Relaxed structures from a DFT study of interstitial H near the interface of Si3N4 on Si(111)

They can include metastable forms and reference structures, such as a clean host or a free molecule. Learned potentials proposed many of the starting structures, and made any amorphous part.

A periodic cell (H26N83Si172, charge +1), relaxed in r2SCAN:
281
Lattice="11.5491 0 0 0 13.3358 0 -0.9832 0.6514 26.3475" pbc="T T T"
Si 7.39 6.597 0.401
Si 11.148 6.688 0.484
Si 3.589 6.966 0.582
Si 1.768 10.258 0.583
Si 5.257 3.693 0.718
Si 5.688 10.188 0.695
Si 3.862 0.215 0.826
Si 10.887 0.493 0.813
Si 1.593 3.238 0.797
Si 9.32 10.245 0.89
Si 7.43 0.225 1.126
Si 9.216 3.522 1.08
Si 1.645 5.648 1.185
Si 11.329 9.03 1.258
Si 1.534 12.566 1.256
Si 7.476 8.878 1.385
Si 3.645 9.16 1.45
Si 5.44 5.845 1.545
Si 9.27 5.782 1.618
Si 3.588 2.388 1.696
Si 7.203 2.51 1.677
Si 5.572 12.297 1.724
Si 9.321 12.402 1.833
Si 11.178 2.51 1.877
Si 1.669 5.715 3.673
Si 11.334 9.061 3.705
Si 1.642 12.513 3.747
Si 7.45 9.016 3.8
Si 3.624 9.103 3.809
Si 5.516 5.799 3.903
Si 3.604 2.42 4.014
Si 7.369 2.451 4.005
Si 9.338 5.785 3.952
Si 5.506 12.418 4.026
Si 11.25 2.442 4.149
Si 9.389 12.429 4.107
Si 1.691 7.938 4.534
Si 9.405 8.012 4.637
Si 3.53 11.321 4.596
Si 11.353 11.281 4.612
Si 1.662 1.318 4.75
Si 3.574 4.671 4.654
Si 7.415 4.675 4.734
Si 11.301 4.701 4.686
Si 5.517 8.006 4.679
Si 7.432 11.251 4.68
Si 5.502 1.307 4.806
Si 9.297 1.329 4.819
Si 1.699 7.939 6.931
Si 3.571 11.314 6.95
Si 3.596 4.636 7.037
Si -0.256 4.656 7.041
Si 5.519 7.99 7.03
Si 9.391 7.985 6.994
Si -0.209 11.32 6.981
Si 7.424 11.294 7.034
Si 1.679 1.297 7.098
Si 5.523 1.311 7.134
Si 7.449 4.654 7.072
Si 9.325 1.302 7.152
Si 1.686 10.173 7.716
Si 9.384 10.213 7.715
Si 1.656 3.542 7.845
Si 3.61 6.843 7.807
Si -0.229 6.867 7.773
Si 7.447 6.882 7.791
Si 5.485 10.214 7.799
Si 3.604 13.494 7.819
Si -0.257 0.204 7.853
Si 5.54 3.549 7.882
Si 9.363 3.531 7.879
Si 7.408 13.503 7.926
Si 1.697 10.201 10.04
Si 9.377 10.202 10.038
Si -0.218 6.839 10.113
Si 7.439 6.857 10.135
Si 3.638 13.475 10.147
Si 1.655 3.535 10.219
Si 9.361 3.499 10.249
Si 3.644 6.805 10.173
Si 5.498 10.206 10.16
Si -0.242 13.565 10.224
Si 5.586 3.535 10.259
Si 7.41 13.495 10.302
Si -0.236 9.093 10.717
Si 3.623 2.378 10.812
Si 3.565 9.042 10.834
Si 7.458 9.091 10.829
Si 9.371 5.758 10.876
Si 1.702 12.408 10.89
Si 9.388 12.381 10.895
Si 1.698 5.77 10.998
Si -0.266 2.457 11.12
Si 5.579 5.75 11.102
Si 5.479 12.367 11.125
Si 7.465 2.371 11.173
Si -0.257 9.083 12.996
Si 3.635 2.369 13.1
Si 3.491 9.05 13.144
Si 9.388 5.809 13.194
Si 7.414 9.09 13.151
Si 9.401 12.341 13.21
Si 1.691 12.461 13.225
Si 1.801 5.807 13.378
Si 5.652 5.752 13.537
Si 7.505 2.32 13.64
Si -0.276 2.569 13.556
Si 5.417 12.313 13.554
Si 9.382 8.05 13.862
Si -0.18 11.249 13.878
Si 1.698 1.383 14.018
Si 3.696 4.513 14.031
Si 5.449 8.091 13.992
Si 7.469 11.247 14.023
Si 1.545 8.054 14.06
Si -0.219 5.024 14.193
Si 3.399 11.12 14.18
Si 9.556 1.059 14.294
Si 5.362 1.222 14.283
Si 7.686 4.66 14.368
H 7.651 11.028 15.49
N 3.627 3.935 15.639
N 9.696 8.203 15.578
N 5.366 8.639 15.633
N 0.155 11.193 15.616
N 2.006 1.506 15.721
H 7.195 2.171 15.791
N -0.499 5.838 15.82
N 1.049 8.403 15.784
N 2.998 10.43 15.809
N 9.853 13.561 15.85
N 4.836 1.246 16.004
H 9.386 9.089 15.969
N 8.172 4.78 16.065
Si 3.424 2.288 16.24
H 6.087 8.251 16.238
Si -0.411 7.584 16.294
Si 1.329 10.075 16.309
H 1.585 0.846 16.38
Si 4.283 9.528 16.626
Si -0.583 12.368 16.637
H -0.224 3.101 16.654
Si 9.799 4.955 16.663
N 7.218 2.236 16.808
N 10.367 3.337 16.885
Si 4.113 4.438 17.239
N 7.053 12.976 17.238
Si 8.776 13.319 17.19
Si 5.993 1.13 17.31
Si 7.181 3.923 17.297
N 5.719 4.64 17.524
H 3.185 7.603 17.521
H 8.186 7.698 17.495
N 9.674 11.851 17.64
H 3.479 12.41 17.564
H 2.046 5.358 17.67
N 5.192 10.539 17.665
N 0.647 13.039 17.695
N 3.381 2.913 17.803
N 3.623 8.479 17.799
N 10.843 8.109 18.022
N 0.988 10.355 18.013
Si 6.591 11.471 18.004
N 2.974 5.509 18.055
H 0.274 0.509 18.196
N 9.684 5.743 18.201
Si 9.719 2.643 18.3
N 9.421 0.971 18.439
Si 9.291 7.362 18.385
N 7.826 10.311 18.487
N 3.188 12.143 18.5
N 8.272 3.57 18.672
Si 1.52 11.901 18.674
H 10.406 5.438 18.848
N 5.197 1.413 18.927
Si 0.093 9.274 19.02
Si 9.237 11.141 19.102
H 0.265 3.303 19.23
Si 4.422 11.133 19.16
Si 3.904 2.591 19.337
Si 4.373 8.345 19.322
N 6.075 8.06 19.36
N 5.862 12.035 19.448
H 7.394 1.074 19.542
N -0.537 2.733 19.468
Si 7.295 9.212 19.63
H 1.916 1.491 19.771
Si 3.093 5.508 19.779
Si 8.712 0.587 19.946
N 8.459 7.759 19.953
N 10.337 10.077 19.974
Si 5.524 13.552 20.092
N 4.171 4.145 20.247
Si 7.937 4.124 20.219
N 3.638 7.089 20.173
N 2.575 2.064 20.291
N 6.758 5.372 20.337
N 4.079 9.806 20.265
N 8.588 12.245 20.292
Si 6.841 6.986 20.444
N 1.16 8.907 20.355
N 1.411 11.94 20.406
N 1.572 5.87 20.727
H 9.048 7.87 20.787
Si 2.136 7.564 20.908
Si 10.493 2.918 21.068
N 9.426 4.308 21.096
N 6.83 3.174 21.162
Si 5.601 4.368 21.202
N 7.141 9.889 21.172
N 4.271 12.931 21.182
N 9.201 1.641 21.254
Si 1.336 10.453 21.349
N 6.519 0.591 21.473
Si 2.632 12.602 21.555
Si 10.219 9.966 21.741
Si 7.747 11.463 21.679
Si 7.552 1.873 21.934
Si 2.045 2.333 21.918
N 0.556 3.373 21.935
Si 3.708 9.693 22.031
N 6.49 7.336 22.105
Si 0.823 5.171 22.169
N 2.687 11.018 22.327
N 2.691 8.277 22.399
Si 5.45 13.052 22.442
N 2.17 0.64 22.532
Si 6.524 8.955 22.508
N 0.134 10.342 22.502
N 9.115 11.01 22.558
Si 9.512 4.831 22.694
N -0.678 5.885 22.739
N 9.646 8.521 22.713
N 5.248 4.93 22.867
N 6.535 11.87 22.963
H 2.854 5.602 23.078
N 5.028 9.574 23.055
N 3.208 2.848 23.16
N 8.106 5.516 23.327
Si 6.474 6.113 23.345
N 1.902 5.798 23.393
N 7.453 1.988 23.635
N 9.817 3.421 23.676
Si 10.543 7.316 23.654
Si 8.901 9.756 23.738
H -0.114 13.538 23.685
Si 3.244 1.196 23.784
Si 2.017 7.499 23.804
N 4.826 13.887 23.757
Si 4.311 3.92 24.007
N 7.26 9.487 24.034
N 0.443 8.108 24.146
Si 5.948 10.649 24.053
N 0.114 1.025 24.214
Si 0.177 9.841 24.154
Si 6.072 1.456 24.508
Si -0.737 2.439 24.619
Si 8.504 2.862 24.687
N 10.15 10.045 24.873
H 2.033 11.086 24.888
N 5.287 2.865 24.972
Si 8.256 5.855 25.014
H 3.901 8.125 25.01
N 6.671 6.621 25.068
N 9.664 6.89 25.16
N 2.986 7.727 25.203
N 1.114 10.793 25.202
H 10.079 10.989 25.234
H 4.872 12.241 25.186
H 3.439 5.712 25.331
N 2.71 0.931 25.4
H 5.959 3.48 25.43
N 3.866 4.796 25.407
N 5.06 11.255 25.367
Si 1.073 1.279 25.574
N 9.5 1.802 25.599
H 7.531 13.387 25.554
N 0.554 2.947 25.653
N 8.148 4.244 25.676
N 6.745 0.637 25.798
H 8.165 11.303 25.805

A periodic cell (H26N83Si172, charge +1), relaxed in r2SCAN:
281
Lattice="11.5491 0 0 0 13.3358 0 -0.9832 0.6514 26.3475" pbc="T T T"
Si 7.463 6.507 0.446
Si 1.614 3.323 0.518
Si 11.19 6.683 0.478
Si 3.653 6.966 0.592
Si 1.759 10.205 0.64
Si 3.518 0.165 0.716
Si 5.313 3.625 0.744
Si 5.69 10.204 0.715
Si 11.046 0.342 0.871
Si 9.387 3.376 0.922
Si 9.319 10.218 0.925
Si 7.45 0.161 1.132
Si 1.685 5.668 1.152
Si 11.322 8.999 1.278
Si 7.473 8.845 1.383
Si 1.55 12.438 1.438
Si 3.523 2.359 1.547
Si 5.476 5.79 1.549
Si 3.667 9.137 1.472
Si 7.302 2.474 1.585
Si 9.355 5.655 1.565
Si 5.447 12.386 1.575
Si 11.327 2.44 1.783
Si 9.347 12.369 1.874
Si 1.692 5.699 3.649
Si 11.331 9.029 3.72
Si 7.448 8.991 3.789
Si 3.63 9.084 3.824
Si 1.606 12.438 3.843
Si 3.571 2.396 3.896
Si 7.407 2.435 3.929
Si 9.367 5.719 3.91
Si 5.528 5.771 3.902
Si 5.469 12.419 3.908
Si 11.299 2.419 4.075
Si 9.385 12.396 4.138
Si 1.698 7.915 4.531
Si 3.58 4.629 4.62
Si 9.401 7.96 4.602
Si 7.392 11.246 4.631
Si 3.544 11.299 4.61
Si 1.675 1.286 4.742
Si 5.497 1.305 4.699
Si 7.434 4.641 4.706
Si 11.332 4.666 4.662
Si 5.522 7.978 4.68
Si 11.323 11.23 4.676
Si 9.328 1.321 4.769
Si 1.701 7.924 6.926
Si -0.247 4.639 7.021
Si 3.597 4.615 7.009
Si 7.456 4.636 7.047
Si 5.52 7.974 7.029
Si 9.386 7.958 6.967
Si -0.23 11.29 7.019
Si 3.579 11.299 6.954
Si 7.401 11.286 6.994
Si 1.683 1.291 7.087
Si 5.521 1.309 7.05
Si 9.338 1.301 7.11
Si 1.688 10.159 7.716
Si 9.353 10.19 7.703
Si -0.258 0.196 7.839
Si 1.659 3.532 7.838
Si 5.542 3.533 7.848
Si 3.61 6.822 7.796
Si -0.231 6.853 7.756
Si 7.448 6.862 7.779
Si 5.484 10.2 7.802
Si 3.615 13.491 7.791
Si 9.369 3.522 7.86
Si 7.404 13.504 7.867
Si 1.692 10.196 10.039
Si 9.354 10.195 10.027
Si -0.224 6.841 10.098
Si 7.439 6.852 10.125
Si 3.637 13.479 10.122
Si 1.649 3.538 10.212
Si 5.581 3.534 10.231
Si 9.357 3.5 10.232
Si 3.64 6.799 10.166
Si 5.493 10.201 10.161
Si -0.249 13.569 10.21
Si 7.401 13.499 10.256
Si -0.25 9.096 10.709
Si 3.617 2.381 10.794
Si 3.559 9.037 10.832
Si 7.447 9.083 10.833
Si 9.372 5.756 10.869
Si 1.698 12.414 10.872
Si 9.376 12.384 10.87
Si 1.687 5.775 10.991
Si 7.457 2.369 11.142
Si -0.275 2.462 11.112
Si 5.579 5.749 11.09
Si 5.475 12.373 11.105
Si -0.272 9.102 12.993
Si 3.619 2.39 13.081
Si 3.48 9.06 13.144
Si 9.395 5.819 13.19
Si 7.403 9.099 13.155
Si 9.383 12.357 13.191
Si 1.676 12.48 13.21
Si 1.785 5.827 13.374
Si 5.659 5.767 13.531
Si 5.405 12.331 13.538
Si 7.489 2.328 13.609
Si -0.291 2.583 13.552
Si 9.371 8.059 13.863
Si -0.198 11.274 13.872
Si 1.684 1.404 14.009
Si 3.691 4.543 13.997
Si 5.439 8.111 13.999
Si 7.456 11.263 14.014
Si 1.529 8.076 14.062
Si -0.225 5.037 14.216
Si 3.381 11.141 14.163
Si 9.537 1.075 14.28
Si 5.341 1.244 14.263
Si 7.701 4.656 14.35
H 7.642 11.053 15.482
N 3.614 3.976 15.61
N 9.681 8.204 15.583
N 5.35 8.685 15.635
N 0.121 11.227 15.617
N 1.986 1.546 15.713
H 7.191 2.14 15.764
N 1.03 8.431 15.789
N 2.971 10.469 15.8
N -0.502 5.845 15.853
N 9.833 13.612 15.859
N 4.809 1.282 15.986
N 8.215 4.726 16.046
H 9.38 9.098 15.962
Si 3.404 2.335 16.218
H 6.088 8.329 16.241
Si -0.421 7.6 16.304
Si 1.303 10.11 16.305
H 1.566 0.89 16.377
Si 4.26 9.578 16.618
Si -0.614 12.405 16.64
Si 9.811 4.96 16.716
N 7.218 2.213 16.782
H -0.192 3.104 16.793
N 10.447 3.398 17.122
Si 4.115 4.485 17.199
N 7.026 12.996 17.221
Si 8.742 13.382 17.184
Si 5.961 1.142 17.288
Si 7.186 3.901 17.257
N 5.728 4.632 17.486
H 3.183 7.649 17.523
H 8.159 7.798 17.5
H 2.071 5.441 17.638
H 3.443 12.468 17.56
N 5.161 10.591 17.665
N 9.642 11.908 17.655
N 0.618 13.078 17.696
N 3.36 2.983 17.776
N 3.599 8.537 17.797
N 3 5.587 18.023
N 10.822 8.14 18.031
N 0.963 10.397 18.011
Si 6.566 11.507 18.005
H 0.255 0.547 18.204
N 9.592 5.789 18.215
Si 9.255 7.418 18.382
N 9.35 1.004 18.486
Si 9.71 2.666 18.46
N 7.802 10.351 18.491
N 3.158 12.204 18.499
N 8.203 3.564 18.68
Si 1.493 11.942 18.675
N 5.155 1.445 18.904
H 10.206 5.444 18.946
Si 0.066 9.32 19.021
Si 9.209 11.18 19.109
Si 4.397 11.199 19.161
Si 3.916 2.658 19.291
Si 4.367 8.427 19.309
N 6.058 8.123 19.365
N 5.841 12.088 19.447
H 7.211 0.946 19.482
Si 7.283 9.257 19.64
H 0.096 3.362 19.66
Si 3.098 5.602 19.745
N -0.643 2.683 19.8
Si 8.547 0.566 19.918
H 2.085 1.347 19.929
N 8.431 7.793 19.963
N 10.31 10.118 19.98
Si 5.47 13.595 20.104
Si 7.776 4.191 20.169
N 3.655 7.168 20.167
N 2.647 2.111 20.29
N 4.099 4.212 20.267
N 6.618 5.436 20.287
N 4.056 9.876 20.26
N 8.533 12.254 20.322
N 1.142 8.976 20.356
N 1.39 11.984 20.411
Si 6.798 7.038 20.454
N 1.586 5.989 20.684
H 9.025 7.906 20.793
Si 2.157 7.669 20.89
N 9.27 4.452 20.972
N 8.909 1.622 21.211
Si 10.009 2.891 21.239
N 6.731 3.256 21.211
Si 5.517 4.456 21.235
N 7.115 9.913 21.186
N 4.239 12.9 21.181
Si 1.311 10.5 21.364
N 6.337 0.699 21.53
Si 2.614 12.623 21.555
Si 7.716 11.473 21.708
Si 10.2 10.007 21.753
Si 2.354 2.423 21.937
Si 7.394 1.915 21.977
Si 3.707 9.774 22.024
N 6.506 7.354 22.138
N 0.999 3.614 22.189
Si 0.979 5.375 22.169
N 2.696 8.375 22.382
N 2.655 11.069 22.352
N 2.263 0.707 22.498
Si 9.516 5.005 22.523
Si 6.508 8.977 22.52
N 0.108 10.405 22.513
Si 5.352 13.083 22.508
N 9.084 11.024 22.576
N -0.613 5.961 22.679
N 9.654 8.546 22.722
N 5.262 4.998 22.904
H 0.63 0.808 22.974
N 5.021 9.621 23.049
N 6.506 11.92 22.968
N 9.989 3.374 23.147
N 3.406 2.802 23.261
N 8.169 5.557 23.303
H 2.925 5.68 23.264
N 1.963 5.965 23.445
Si 6.535 6.128 23.388
N 0.035 1.391 23.55
Si 0.126 3.093 23.577
N 7.659 1.869 23.661
Si 10.591 7.374 23.663
Si 2.075 7.645 23.831
Si 8.889 9.768 23.753
Si 3.151 1.162 23.933
N 4.788 13.859 23.935
N 7.245 9.498 24.043
Si 4.468 3.91 24.064
N 0.475 8.194 24.149
Si 5.946 10.677 24.062
Si 0.162 9.919 24.173
Si 9.016 2.568 24.546
Si 6.21 1.421 24.553
N 5.545 2.91 24.948
N 10.13 10.064 24.885
H 1.961 11.238 24.936
Si 8.415 5.721 25.003
N 6.793 6.457 25.139
N 9.748 6.862 25.143
H 3.935 8.313 25.056
Si 0.317 1.438 25.223
N 3.056 7.831 25.217
N 1.076 10.856 25.246
H 4.862 12.236 25.195
N 2.119 0.894 25.331
N 0.499 3.245 25.252
H 6.285 3.504 25.32
H 10.038 10.993 25.277
N 3.951 4.763 25.434
H 3.496 5.663 25.357
N 5.061 11.251 25.38
N 9.999 1.429 25.522
N 8.605 4.028 25.495
H 7.637 13.285 25.586
H 8.157 11.283 25.842
N 6.906 13.94 25.824

A periodic cell (H26N83Si172, net moment 1 μB), relaxed in r2SCAN:
281
Lattice="11.5491 0 0 0 13.3358 0 -0.9832 0.6514 26.3475" pbc="T T T"
Si 1.653 3.119 0.448
Si 7.469 6.542 0.41
Si 11.216 6.663 0.445
Si 3.652 6.961 0.604
Si 1.79 10.241 0.594
Si 10.942 0.42 0.718
Si 5.34 3.657 0.708
Si 5.718 10.168 0.706
Si 3.824 0.137 0.814
Si 9.34 10.202 0.897
Si 9.296 3.46 1.027
Si 7.528 0.167 1.081
Si 1.71 5.582 1.082
Si 11.358 9.001 1.24
Si 1.616 12.518 1.308
Si 7.504 8.834 1.383
Si 5.503 5.81 1.547
Si 3.671 9.147 1.472
Si 3.602 2.345 1.554
Si 9.357 5.723 1.599
Si 11.301 2.445 1.719
Si 7.281 2.457 1.656
Si 5.632 12.301 1.678
Si 9.409 12.35 1.834
Si 1.714 5.673 3.612
Si 11.364 9.036 3.692
Si 7.476 8.992 3.793
Si 3.65 9.091 3.821
Si 1.66 12.478 3.767
Si 3.613 2.404 3.905
Si 5.555 5.776 3.9
Si 9.384 5.755 3.929
Si 7.418 2.425 3.977
Si 11.325 2.42 4.024
Si 5.54 12.405 3.983
Si 9.425 12.402 4.102
Si 1.719 7.902 4.507
Si 3.606 4.637 4.618
Si 11.349 4.664 4.641
Si 9.435 7.984 4.621
Si -0.17 11.249 4.627
Si 3.569 11.311 4.597
Si 1.703 1.3 4.722
Si 5.52 1.301 4.743
Si 7.458 4.648 4.717
Si 5.545 7.984 4.68
Si 7.459 11.235 4.666
Si 9.364 1.319 4.761
Si 1.719 7.914 6.913
Si 3.598 11.303 6.947
Si -0.229 4.633 7.007
Si 3.616 4.616 7.01
Si 5.538 7.975 7.031
Si 9.411 7.966 6.98
Si -0.192 11.297 6.985
Si 7.442 11.281 7.019
Si 1.704 1.294 7.074
Si 5.534 1.305 7.083
Si 9.365 1.298 7.105
Si 7.473 4.637 7.056
Si 1.71 10.153 7.705
Si 9.398 10.194 7.711
Si -0.231 0.194 7.833
Si 1.677 3.532 7.837
Si -0.212 6.844 7.757
Si 3.628 6.821 7.799
Si 7.467 6.864 7.787
Si 5.507 10.203 7.8
Si 3.625 13.489 7.806
Si 5.558 3.534 7.863
Si 9.388 3.519 7.862
Si 7.43 13.505 7.879
Si 1.708 10.191 10.033
Si 9.381 10.19 10.031
Si -0.212 6.828 10.104
Si 7.45 6.846 10.134
Si 3.646 13.478 10.137
Si 1.661 3.533 10.214
Si 5.591 3.529 10.247
Si 9.367 3.493 10.238
Si 3.651 6.793 10.172
Si 5.507 10.2 10.161
Si -0.23 13.562 10.206
Si 7.418 13.499 10.269
Si -0.229 9.085 10.713
Si 3.625 2.379 10.818
Si 3.573 9.033 10.833
Si 7.463 9.081 10.832
Si 9.379 5.748 10.886
Si 1.711 12.406 10.882
Si 9.394 12.378 10.866
Si 1.7 5.766 11.004
Si -0.263 2.454 11.114
Si 5.589 5.742 11.106
Si 5.487 12.37 11.114
Si 7.467 2.368 11.168
Si -0.264 9.09 12.995
Si 3.614 2.387 13.109
Si 3.482 9.046 13.144
Si 9.386 5.808 13.211
Si 7.406 9.09 13.154
Si 9.393 12.348 13.181
Si 1.686 12.472 13.221
Si 1.785 5.813 13.392
Si 7.485 2.322 13.647
Si -0.295 2.573 13.553
Si 5.658 5.752 13.551
Si 5.408 12.321 13.551
Si 9.376 8.054 13.867
Si -0.189 11.263 13.87
Si 1.678 1.398 14.029
Si 3.689 4.534 14.046
Si 5.44 8.094 14.001
Si 7.464 11.255 14.006
Si 1.531 8.064 14.073
Si -0.23 5.024 14.228
Si 3.385 11.12 14.174
Si 9.529 1.064 14.272
Si 5.322 1.23 14.294
Si 7.696 4.657 14.406
H 7.663 11.037 15.469
N 9.687 8.2 15.583
N 5.339 8.642 15.641
N 0.136 11.218 15.61
N 1.958 1.557 15.736
N 3.61 3.977 15.661
H 7.06 2.226 15.803
N 1.027 8.416 15.794
N 2.968 10.434 15.8
N 9.812 13.562 15.823
N -0.509 5.825 15.862
N 4.768 1.265 16.006
H 9.368 9.081 15.979
N 8.189 4.75 16.106
Si 3.378 2.335 16.263
Si -0.424 7.584 16.311
H 6.055 8.256 16.256
Si 1.3 10.097 16.315
H 1.525 0.908 16.398
Si 4.242 9.527 16.625
Si 10.922 12.379 16.633
Si 9.811 4.927 16.735
N 7.134 2.247 16.82
H -0.202 3.074 16.758
N 10.403 3.329 17.021
Si 8.701 13.298 17.128
N 6.973 12.958 17.189
Si 5.916 1.134 17.319
Si 7.162 3.92 17.339
Si 4.094 4.484 17.267
N 5.706 4.668 17.546
H 8.196 7.65 17.502
H 3.411 12.43 17.549
H 3.16 7.601 17.558
N 9.609 11.832 17.591
H 2.033 5.391 17.723
N 5.127 10.546 17.667
N 0.57 13.069 17.713
N 3.327 2.973 17.825
N 3.589 8.491 17.809
N 10.833 8.114 18.033
N 0.948 10.393 18.015
Si 6.523 11.474 18.003
N 2.963 5.566 18.092
H 0.195 0.534 18.221
N 9.692 5.731 18.267
N 9.268 0.942 18.404
Si 9.694 2.591 18.388
Si 9.293 7.352 18.416
N 7.761 10.291 18.442
N 3.127 12.176 18.49
N 8.249 3.548 18.707
Si 1.463 11.948 18.695
N 5.081 1.423 18.927
H 10.41 5.426 18.918
Si 0.068 9.302 19.025
Si 9.178 11.116 19.056
Si 4.352 11.159 19.15
H 7.115 0.855 19.348
Si 4.368 8.387 19.324
Si 3.861 2.649 19.36
N 6.06 8.048 19.352
N 5.782 12.057 19.438
H 0.111 3.25 19.529
N -0.597 2.53 19.619
Si 7.264 9.21 19.615
Si 3.105 5.576 19.821
Si 8.436 13.822 19.82
H 1.876 1.548 19.957
N 8.452 7.782 19.959
N 10.299 10.097 19.953
Si 5.436 13.57 20.101
N 3.647 7.155 20.199
N 8.476 12.18 20.231
Si 7.916 4.056 20.275
N 4.158 4.212 20.268
N 4.047 9.845 20.268
N 2.558 2.172 20.38
N 6.806 5.373 20.374
N 1.143 8.966 20.359
N 1.376 12.003 20.432
Si 6.844 6.991 20.454
N 1.608 5.959 20.779
H 9.031 7.914 20.799
Si 2.145 7.648 20.917
N 8.853 1.491 21.085
N 6.712 3.152 21.146
Si 10.233 2.471 21.179
N 9.395 4.06 21.203
Si 5.591 4.415 21.225
N 7.093 9.884 21.153
N 4.192 12.969 21.216
Si 1.312 10.506 21.361
N 6.417 0.593 21.471
Si 2.568 12.669 21.628
Si 10.19 10.017 21.73
Si 7.684 11.451 21.654
Si 7.421 1.863 21.942
Si 3.69 9.755 22.04
Si 2.241 2.433 22.051
N 6.49 7.356 22.105
Si 0.962 5.357 22.264
N 0.956 3.631 22.381
N 2.667 8.363 22.405
N 2.653 11.067 22.355
N -0.519 1.678 22.53
Si 6.496 8.968 22.504
N 0.095 10.421 22.493
N 9.066 11.046 22.528
Si 5.396 13.063 22.474
Si 9.579 4.903 22.644
N -0.642 6.021 22.59
N 2.202 0.725 22.665
N 9.645 8.579 22.71
H 10.484 0.879 22.834
N 5.329 4.974 22.883
N 6.487 11.861 22.928
N 5.005 9.588 23.063
N 3.446 2.827 23.244
N 8.172 5.584 23.279
Si 6.548 6.141 23.348
N 1.951 5.959 23.53
N 7.624 2.021 23.622
Si -0.066 2.936 23.635
Si 10.579 7.38 23.622
Si 8.884 9.803 23.73
N 10.033 3.766 23.839
Si 3.338 1.2 23.903
Si 2.07 7.635 23.858
N 4.919 13.9 23.853
Si 4.481 3.958 24.036
N 7.247 9.499 24.022
N 0.458 8.214 24.149
Si 5.938 10.662 24.053
Si 0.156 9.93 24.151
H 2.04 5.347 24.334
Si 6.238 1.484 24.529
Si 8.87 2.787 24.681
N 10.127 10.128 24.862
H 2.004 11.201 24.886
N 5.481 2.924 25
Si 8.359 5.786 24.98
N 6.763 6.568 25.09
N 9.732 6.884 25.129
H 3.927 8.334 25.064
N 0.673 2.782 25.228
N 3.053 7.85 25.243
N 1.112 10.848 25.21
H 10.043 11.076 25.212
H 4.974 12.261 25.246
H 3.756 5.829 25.316
N 2.636 0.82 25.414
H 6.221 3.522 25.379
N 3.959 4.839 25.41
N 5.063 11.252 25.376
Si 0.907 1.065 25.49
N 9.552 1.497 25.509
N 8.259 4.164 25.637
H 7.884 13.79 25.59
H 8.141 11.273 25.829
N 6.878 13.889 25.763
